Computed values

Calculations on an AlGaAs₂(112) [zincblende (110)]/Bi₂SiO₅(100) stack with r2SCAN+rVV10 yield a d_min (film–substrate) of 1.83 Å and a potential step due to the interface dipole of -0.152 eV.